| compound | space group | functional | states at the Fermi level [per eV per atom] |
|---|---|---|---|
| Ca₅Mg₄Sr | P4/mmm, tetragonal | r²SCAN | 0.90 |